{"formula": "the Σ29 (423)[11-2] symmetric tilt grain boundary in fcc Rh", "xc": "DFT-r2SCAN", "minimum Rh-Rh internuclear distance [angstrom]": 2.46}